DFT results

hybrid DFT (HSE06) predicts that Mg₂ZrPb [P4/mmm] has a density of states within about 0.4 eV of the Fermi level of 0.381 states/eV per atom.

r2SCAN+rVV10 predicts that SrAgZnSi₂ [I-4m2] has a density of states within about 0.4 eV of the Fermi level of 0.213 states/eV per atom.

revTPSS gives a Pt atom occupying a W lattice site in WGe₂ [I4/mmm] (1 in 9) a density of states within about 0.4 eV of the Fermi level of 0.267 states/eV per atom.

HISS gives Cu₃AsTe₄ [Pmn2₁] a density of states within about 0.4 eV of the Fermi level of 0.163 states/eV per atom.

rMGGAC gives a Ni atom occupying a Zn lattice site (site 3 of 5) in Ca₂Zn₇In [P-4m2] (14.3% Ni) a density of states within about 0.4 eV of the Fermi level of 0.493 states/eV per atom.

DFT (PBEsol) predicts that a neutral Pt-site vacancy (site 1 of 4) in YPt₉Ga₂ [P4/mmm] (24-atom cell) has a density of states within about 0.4 eV of the Fermi level of 0.552 states/eV per atom.

r2SCAN+rVV10 predicts that a neutral Rh-site vacancy in CrRh₂Se₄ [P-1] (28-atom cell) has a density of states within about 0.4 eV of the Fermi level of 0.275 states/eV per atom, a spin polarisation near the Fermi level of 0.36 %, a net spin moment of the cell of 0.340 μB and a largest spin moment on one atom of 3.162 μB.

DFT (r2SCAN) predicts that a Ru atom occupying a Rh lattice site in MgRh₂NiC [P4/mmm] (1 in 12) has a density of states within about 0.4 eV of the Fermi level of 0.479 states/eV per atom.

DFT (PBEsol) predicts that a Zr atom occupying a Ti lattice site in TiIrGe [P-62c] (1 in 12) has a density of states within about 0.4 eV of the Fermi level of 0.452 states/eV per atom.

r2SCAN+SOC gives ZrPd₆Au₂ [C2/m] a density of states within about 0.4 eV of the Fermi level of 0.509 states/eV per atom.

SOGGA predicts that a Te atom occupying a Sb lattice site (next to 5 In and 1 Sb) in In₃AsSb₂ [Cm] (1 in 8) has a density of states within about 0.4 eV of the Fermi level of 0.371 states/eV per atom.

r2SCAN+SOC predicts that a neutral La interstitial in La₂BiTe [I4₁/amd] (32-atom cell) has a density of states within about 0.4 eV of the Fermi level of 0.588 states/eV per atom.

DFT (PBEsol) predicts that a Nb atom occupying a Ti lattice site (next to 9 Pd and 5 Ti) in Ti₃Pd₅ [P4/mmm] (1 in 12) has a density of states within about 0.4 eV of the Fermi level of 0.796 states/eV per atom.

MS-B86bl predicts that RuIrO4 [I41md] has a density of states within about 0.4 eV of the Fermi level of 0.446 states/eV per atom.

DFT (r2SCAN) gives a neutral Co antisite on the W site in WCo₂Ni [P4/mmm] (32-atom cell) (remark: doubtful) a density of states within about 0.4 eV of the Fermi level of 0.652 states/eV per atom, a spin polarisation near the Fermi level of -6.26 %, a net spin moment of the cell of 4.534 μB and a largest spin moment on one atom of 2.142 μB.

r2SCAN-L predicts that a neutral Mo-site vacancy (next to 8 V) in V₄Mo₃ [R-3m] (28-atom cell) has a density of states within about 0.4 eV of the Fermi level of 1.006 states/eV per atom.

hybrid DFT (HSE06) predicts that HfCoGe [Pnma] has a density of states within about 0.4 eV of the Fermi level of 0.493 states/eV per atom.

DFT (PBEsol) gives an Ag atom occupying a Pt lattice site (next to 2 In and 10 Pt) in Pt₅In [P-62m] (1 in 30) a density of states within about 0.4 eV of the Fermi level of 0.950 states/eV per atom.

hybrid DFT (HSE06) predicts that W substituting for In (site 1 of 2) in InSb-IV [Cmcm] (1 in 12) (remark: doubtful: the cells may differ in a second way, such as a distortion that only some of them made, so their differences needn't come from the stated change) has a density of states within about 0.4 eV of the Fermi level of 0.365 states/eV per atom.

hybrid DFT (HSE06) gives a neutral Ge interstitial in WPt2Ge3 [Pmc21] (24-atom cell) a density of states within about 0.4 eV of the Fermi level of 0.240 states/eV per atom.

HSE03 gives Zr₂Ta₂MoC₅ [C2/m] a density of states within about 0.4 eV of the Fermi level of 0.240 states/eV per atom.

hybrid DFT (HSE06) gives LaScPd₂ [P4/mmm] a density of states within about 0.4 eV of the Fermi level of 0.675 states/eV per atom.

r2SCAN+D3(BJ)-ATM+SOC gives a Cd atom occupying a Cu lattice site in Cu₂GeTe₃ [Imm2] (25% Cd) a density of states within about 0.4 eV of the Fermi level of 0.187 states/eV per atom.

DFT (r2SCAN) predicts that Ga substituting for Ge (9-fold site) in Y5Ge6 [Cmmm] (8.33% Ga) (remark: doubtful: the cells may differ in a second way, such as a distortion that only some of them made, so their differences needn't come from the stated change) has a density of states within about 0.4 eV of the Fermi level of 0.405 states/eV per atom.

r2SCAN+rVV10 predicts that HfZr₇Fe₂Ni₂As₄ [Cm] has a density of states within about 0.4 eV of the Fermi level of 0.712 states/eV per atom and an energy of mixing from Zr4FeNiAs2 and Hf4FeNiAs2 in the Pm structure of -3.562 meV/atom.

optB86b-vdW predicts that a neutral Mo-site vacancy in ordered W₂.₅Mo₀.₅Al [P-4m2] (32-atom cell) has a density of states within about 0.4 eV of the Fermi level of 0.480 states/eV per atom.

DFT (r2SCAN) gives TaWN₂ [P3m1] a density of states within about 0.4 eV of the Fermi level of 0.558 states/eV per atom.

DFT (r2SCAN) gives a neutral Co-on-Ir antisite in IrRhCo2 [I-4m2] (36-atom cell) a density of states within about 0.4 eV of the Fermi level of 1.107 states/eV per atom, a spin polarisation near the Fermi level of -27.10 %, a net spin moment of the cell of 47.03 μB and a largest spin moment on one atom of 2.139 μB.

DFT (PBEsol) predicts that a neutral Cu-site vacancy in Mg₃AgCu₂ [P4/mmm] (24-atom cell) has a density of states within about 0.4 eV of the Fermi level of 0.324 states/eV per atom.

DFT (r2SCAN) gives a Hf atom occupying a Sc lattice site in ScIrCoIn [F-43m] (1 in 8) a density of states within about 0.4 eV of the Fermi level of 0.482 states/eV per atom.

WC gives Mg₄Zn₄S₃O₂SeTe₂ [Pmm2] a density of states within about 0.4 eV of the Fermi level of 0.082 states/eV per atom.

HISS gives a neutral Sb antisite on the Pd site in LaPdNiSb₂ [P4/nmm] (30-atom cell) a density of states within about 0.4 eV of the Fermi level of 0.307 states/eV per atom.